Computed values

Cu<sub>3</sub>K<sub>2</sub>RbSb<sub>2</sub> (R-3m, #166) (on the lattice of RbK2Cu3As2) was studied in DFT-HSE06, where its compression modulus equals 37 GPa. Within SevenNet-l3i5 (machine-learned potential), NiRu3Co2 (Amm2) is found to have a lowest optical phonon frequency at Γ (imaginary shown as negative) of 74.24 cm⁻¹. SbNO (Cc) was studied in DFT-PBEsol, where its average volume per atom equals 20.1 Å^3/atom. Within SevenNet-l3i5 (machine-learned potential), Y<sub>3</sub>FeAl<sub>5</sub> (P-62m) (remark: not the ground state) is found to have an elastic stiffness coefficient c<sub>44</sub> of 47.23 GPa, a Poisson's ratio from the Hill-averaged bulk and shear moduli of 0.296, an isotropic aggregate V<sub>P</sub> of 5.238 km/s, a transverse sound velocity v<sub>t</sub> of the polycrystalline aggregate of 2.819 km/s and a Debye temperature (elastic) of 342.8 K.